{"formula": "otherwise hydrogen-terminated Si(110) surface", "case": "band of the Ge-H stretch of GeH bonded to Ge and two Si (one mode per cell) at the reacting site before the step GeH3* → GeH* + H2(g) (at two bonded surface atoms (Ge-GeH3 and Ge-H)), A_cell = 1.3 nm²", "xc": "PBEsol", "d_avg of the bonds involved in the stretching mode [Å]": 1.549}
{"formula": "amorphous SiO2 with 4.1 OH per nm²", "case": "band of the O-H stretch of hydrogen-bonded OH bonded to Si (the higher in wavenumber of 2 such; one mode per cell) at the reacting site before the step O-SiHCl2* + H2O → O-SiHCl(OH)* + HCl (earlier: SiHCl3 binds at O-H and loses Cl as HCl), 1.5 nm² cell", "xc": "PBEsol", "remark": "one small patch, and a learned potential made the glass", "d_avg of the bonds involved in the stretching mode [Å]": 0.995}
{"formula": "adsorbate-free (-111) face of monoclinic-phase HfO2", "case": "band of the Si-O stretch of O bonded to two Hf and Si (mixed with the skeletal bend at Si bonded to three C and O; one mode per cell) at the reacting site after the step SiMe3(NMe2) → SiMe3* + NMe2*, A_cell = 1.3 nm²", "xc": "r2SCAN+rVV10", "remark": "the product may have lower forms", "d_avg of the bonds involved in the stretching mode [Å]": 1.659, "longitudinal interatomic force constant (Cartesian IFC) of the bond [eV/Å²]": 20.9, "weight of the assigned motion in the band [%]": 52}
{"formula": "pristine Ru(0001) slab", "case": "band of the Ru-S stretch of S bonded to C and three Ru (the lower in wavenumber of 2 such; one mode per cell) at the reacting site after the step EtSH → SEt* + H* (EtSH dissociates at a bond to H), A_cell = 1.0 nm²", "xc": "rev-vdW-DF2", "remark": "the product may have lower forms", "d_avg of the bonds involved in the stretching mode [Å]": 2.296}
{"formula": "Si0.5Ge0.5(100)-(2×1):H (one H bonded to each dimer atom)", "case": "band of the Ge-H stretch of GeH bonded to two Ge and Si (one mode per cell) at the reacting site before the step Si-H* + Hf(NMe2)4 → Si-Hf(NMe2)3* + HNMe2, A_cell = 1.2 nm²", "xc": "PBEsol", "remark": "one random arrangement of the alloy", "d_avg of the bonds involved in the stretching mode [Å]": 1.548}
{"formula": "hydrogen-terminated germanium (100)-(2×1) with one hydrogen atom at each end of every dimer", "case": "band of the Ge-H stretch of GeH bonded to three Ge (2 modes per cell) at the reacting site before the step Ge-H* + HfCl4 → Ge-HfCl3* + HCl, A_cell = 1.3 nm²", "xc": "rev-vdW-DF2", "d_avg of the bonds involved in the stretching mode [Å]": 1.556}
{"formula": "amorphous Si3N4 with 4.3 F and 4.3 NH per nm²", "case": "band of the Si-F stretch of F bonded to Si (mixed with the Si-N stretch of NH bonded to two Si; motion of the slab's own bonds; the higher in wavenumber of 2 such; 2 modes per cell), 1.2 nm² cell", "xc": "rev-vdW-DF2", "remark": "one small patch, and a learned potential made the glass", "d_avg of the bonds involved in the stretching mode [Å]": 1.602}
{"formula": "fluorinated monoclinic ZrO2(-111), with 18.0 F per nm²", "case": "band of the antisymmetric Zr-F stretch of F bonded to three Zr (mixed with the Zr-F stretch of F bonded to two Zr; 3 modes per cell), 1.3 nm² cell", "xc": "r2SCAN+rVV10", "d_avg of the bonds involved in the stretching mode [Å]": 2.187, "longitudinal interatomic force constant (Cartesian IFC) of the bond [eV/Å²]": 5.7, "weight of the assigned motion in the band [%]": 48}
{"formula": "clean AlAs(110)", "case": "band of the C-C stretch of CH3 bonded to C (mixed with the rock of CH3 bonded to C; one mode per cell) at the reacting site after the step AsH2C(CH3)3(g) → AsHC(CH3)3* + H* (at two bonded surface atoms (bare Al and bare As)), A_cell = 1.4 nm²", "xc": "r2SCAN+rVV10", "remark": "the product may have lower forms", "d_avg of the bonds involved in the stretching mode [Å]": 1.524, "longitudinal interatomic force constant (Cartesian IFC) of the bond [eV/Å²]": 17.4, "weight of the assigned motion in the band [%]": 60}
{"formula": "AlN(10-10), with one NH2 on each top Al and one H on each top N", "case": "band of the C-H stretch of CH3 bonded to N (the 3rd highest in wavenumber of 3 such; 2 modes per cell) at the reacting site after the step N-H* + Hf(NEtMe)4 → N-Hf(NEtMe)3* + HNEtMe, 0.9 nm² cell", "xc": "r2SCAN+rVV10", "remark": "the product may have lower forms", "d_avg of the bonds involved in the stretching mode [Å]": 1.108}
{"formula": "hydroxylated α-Al2O3(0001), with 5.1 terminal OH and 5.1 bridging OH per nm²", "case": "band of the O-H stretch of OH bonded to three Al (7 modes per cell), 1.4 nm² cell", "xc": "PBEsol", "d_avg of the bonds involved in the stretching mode [Å]": 0.985}
{"formula": "H-covered 4H-SiC(0001) with bilayer steps", "case": "band of the C-H stretch of CH bonded to three Si (one mode per cell) at the reacting site before the step H* + H* → H2(g) (at an atom of a step's edge and the lower terrace's nearest (C-H and Si-H); with very narrow terraces), 2.6 nm² cell", "xc": "PBEsol", "d_avg of the bonds involved in the stretching mode [Å]": 1.110}